Computed values

With r2SCAN+rVV10, we obtain for SnVF8 (Cmmm) a density of 4.39 g/cm³, an energy above competing phases of 6 meV/atom and a cohesive energy of 4.45 eV/atom.
Calculations on K5IO6 (Cm, No. 8) with GGA-PBE yield a density of 3.20 g/cm³, an energy above competing phases of -109 meV/atom and a cohesive energy of 3.24 eV/atom.
With r²SCAN, we obtain for MgFeSiO4 (Imma, No. 74) a density of 4.23 g/cm³, an energy above competing phases of 79 meV/atom and a cohesive energy of 5.72 eV/atom.
With r²SCAN, we obtain for CsCu3Se3 (Pm-3n, No. 223) a density of 5.85 g/cm³, an energy above competing phases of -25 meV/atom, a cohesive energy of 3.40 eV/atom and a states at Fermi level of 0.66 per eV per atom.
Calculations on Na2AgSb (P63/mmc, No. 194) with r2SCAN+rVV10 yield a density of 4.63 g/cm³, an energy above competing phases of 22 meV/atom and a cohesive energy of 2.46 eV/atom.
With r2SCAN+U, we obtain for CsCo2F7 (I4/mcm, No. 140) a density of 4.25 g/cm³.
With r2SCAN+D4, we obtain for La3Bi5O8Te4 (Cm) a density of 8.37 g/cm³ and an energy above competing phases of 32 meV/atom.
With r²SCAN, we obtain for LiZnBO3 (Cc, No. 9) a density of 3.60 g/cm³, an energy above competing phases of -1 meV/atom and a cohesive energy of 5.22 eV/atom.
Calculations on (NS2F4)(AsF6) (P1, No. 1) with r2SCAN+D4 yield a density of 2.80 g/cm³.
With r2SCAN+rVV10, we obtain for SrI2 (I41/amd, No. 141) a density of 3.97 g/cm³, an energy above competing phases of 58 meV/atom and a cohesive energy of 3.50 eV/atom. As measured, SrI2 (Pbca) has a density of 4.437 g/cm³ and a cohesive energy of 3.23 eV per atom (heats of formation).
With r²SCAN, we obtain for LaAuSi (I-4m2, No. 119) a density of 8.59 g/cm³, a cohesive energy of 4.91 eV/atom and a states at Fermi level of 0.549 per eV per atom.
Calculations on NiAuSb2 (P-3m1, No. 164) with r²SCAN yield a density of 10.18 g/cm³, an energy above competing phases of 12 meV/atom, a cohesive energy of 3.43 eV/atom and a states at Fermi level of 0.40 per eV per atom.
Calculations on Ba(OH)2·H2O (Pmc21) with r2SCAN+rVV10 yield a density of 3.79 g/cm³, an energy above competing phases of -3 meV/atom and a cohesive energy of 4.17 eV/atom. Experimentally, Ba(OH)2(H2O) (phase not stated) has a density of 3.743 g/cm³ (298 K).
With r2SCAN+rVV10, we obtain for PtTi2O6 (P-31m) a density of 6.16 g/cm³, an energy above competing phases of 212 meV/atom and a cohesive energy of 5.94 eV/atom.
Calculations on CsIO3 (R3m, No. 160) with r2SCAN+rVV10 yield a density of 5.18 g/cm³, an energy above competing phases of -89 meV/atom and a cohesive energy of 3.25 eV/atom. In the lab, CsIO3 (phase not stated) shows a density of 4.85 g/cm³ (298 K).
Calculations on K4FeO3 (R3, No. 146) with r2SCAN+rVV10 yield a density of 2.70 g/cm³, an energy above competing phases of 91 meV/atom and a cohesive energy of 3.51 eV/atom.